Computed values

Crystal  Case  Theory  Remark  Core-level N 1s binding-energy shift (relative to N bonded to 2 C and Zr in gaseous Zr(NEt2)4) [eV]
α-cristobalite SiO2(101) with 4.9 single silanols per nm²  N atom (in C16H42N4Zr; bonded to H, 2 C and Zr) of reacted Zr(NEt2)4 (turned into C16H42N4Zr (with H2 from the slab, on O)), coverage 0.61 per nm²  HSE06 ΔSCF on r2SCAN+rVV10 geometries  not checked against measurements; other products may be lower  3.20